Simulation summary

Ca5Ge3 in I4/mcm / r2SCAN meta-GGA / 1D u_rms(Ca) at 298 K 0.113 Å / 1D u_rms(Ge) at 298 K 0.100 Å
LuBi2O4Cl in P4/mmm / r2SCAN meta-GGA / 1D u_rms(Lu) at 298 K 0.076 Å / 1D u_rms(Bi) at 298 K 0.074 Å / 1D u_rms(O) at 298 K 0.084 Å / 1D u_rms(Cl) at 298 K 0.128 Å
Bi6TeO12 in #148 / r²SCAN+rVV10 / 1D u_rms(Bi) at 298 K 0.083 Å / 1D u_rms(Te) at 298 K 0.074 Å / 1D u_rms(O) at 298 K 0.106 Å
La2W3O12 in #15 / r2SCAN meta-GGA / 1D u_rms(La) at 298 K 0.080 Å / 1D u_rms(W) at 298 K 0.084 Å / 1D u_rms(O) at 298 K 0.111 Å
ScZn12 in #139 / r2SCAN meta-GGA / 1D u_rms(Sc) at 298 K 0.087 Å / 1D u_rms(Zn) at 298 K 0.104 Å
Rb3BiO3 in #198 / r2SCAN meta-GGA / 1D u_rms(Rb) at 298 K 0.151 Å / 1D u_rms(Bi) at 298 K 0.131 Å / 1D u_rms(O) at 298 K 0.158 Å
Rb2PbThSe4 in #10 / r²SCAN+rVV10 / 1D u_rms(Rb) at 298 K 0.138 Å / 1D u_rms(Pb) at 298 K 0.122 Å / 1D u_rms(Th) at 298 K 0.091 Å / 1D u_rms(Se) at 298 K 0.106 Å
BaMnF5 in #19 / r²SCAN+U / 1D u_rms(Ba) at 298 K 0.105 Å / 1D u_rms(Mn) at 298 K 0.094 Å / 1D u_rms(F) at 298 K 0.128 Å
CaGaB3O7 in #67 / r2SCAN meta-GGA / 1D u_rms(Ca) at 298 K 0.091 Å / 1D u_rms(Ga) at 298 K 0.058 Å / 1D u_rms(B) at 298 K 0.060 Å / 1D u_rms(O) at 298 K 0.064 Å
Sn3(P2O7)2 in #14 / r2SCAN meta-GGA / 1D u_rms(Sn) at 298 K 0.107 Å / 1D u_rms(P) at 298 K 0.096 Å / 1D u_rms(O) at 298 K 0.119 Å
CaCuGeO4·H2O in #14 / r2SCAN meta-GGA / 1D u_rms(Ca) at 298 K 0.082 Å / 1D u_rms(Cu) at 298 K 0.080 Å / 1D u_rms(Ge) at 298 K 0.071 Å / 1D u_rms(O) at 298 K 0.094 Å / 1D u_rms(H) at 298 K 0.147 Å
AgIn5Se4S4 in P-42m / r²SCAN+rVV10 / 1D u_rms(Ag) at 298 K 0.186 Å / 1D u_rms(In) at 298 K 0.122 Å / 1D u_rms(Se) at 298 K 0.132 Å / 1D u_rms(S) at 298 K 0.118 Å
C8H4K2O4 in P21/c / r²SCAN+rVV10 / 1D u_rms(K) at 298 K 0.152 Å / 1D u_rms(H) at 298 K 0.209 Å / 1D u_rms(C) at 298 K 0.141 Å / 1D u_rms(O) at 298 K 0.161 Å
Mg3VO4 in Cmmm / r²SCAN+U / 1D u_rms(Mg) at 298 K 0.063 Å / 1D u_rms(V) at 298 K 0.055 Å / 1D u_rms(O) at 298 K 0.064 Å
ZrO2 in #62 / r2SCAN meta-GGA / 1D u_rms(Zr) at 298 K 0.058 Å / 1D u_rms(O) at 298 K 0.072 Å
orthorhombic CrB / r2SCAN meta-GGA / 1D u_rms(Cr) at 298 K 0.048 Å / 1D u_rms(B) at 298 K 0.059 Å
Cs3Ir2H9 in #194 / r2SCAN meta-GGA / 1D u_rms(Cs) at 298 K 0.168 Å / 1D u_rms(Ir) at 298 K 0.136 Å / 1D u_rms(H) at 298 K 0.203 Å
Pr3Sb5O12 in I-43m / r2SCAN meta-GGA / 1D u_rms(Pr) at 298 K 0.081 Å / 1D u_rms(Sb) at 298 K 0.083 Å / 1D u_rms(O) at 298 K 0.097 Å
TbAsO4 in #141 / r2SCAN meta-GGA / 1D u_rms(Tb) at 298 K 0.065 Å / 1D u_rms(As) at 298 K 0.063 Å / 1D u_rms(O) at 298 K 0.091 Å
SrBr2·H2O in #62 / r2SCAN meta-GGA / 1D u_rms(Sr) at 298 K 0.142 Å / 1D u_rms(O) at 298 K 0.143 Å / 1D u_rms(H) at 298 K 0.269 Å / 1D u_rms(Br) at 298 K 0.136 Å
IrCuAl2 in Cmme / r2SCAN meta-GGA / 1D u_rms(Ir) at 298 K 0.058 Å / 1D u_rms(Cu) at 298 K 0.076 Å / 1D u_rms(Al) at 298 K 0.069 Å
C11b Ti2Pd / r2SCAN meta-GGA / 1D u_rms(Ti) at 298 K 0.069 Å / 1D u_rms(Pd) at 298 K 0.087 Å
V5S6 in P-31c / r2SCAN meta-GGA / 1D u_rms(V) at 298 K 0.075 Å / 1D u_rms(S) at 298 K 0.073 Å
Zn3CoFe8O16 in #115 / r²SCAN+U / 1D u_rms(Zn) at 298 K 0.073 Å / 1D u_rms(Co) at 298 K 0.069 Å / 1D u_rms(Fe) at 298 K 0.068 Å / 1D u_rms(O) at 298 K 0.071 Å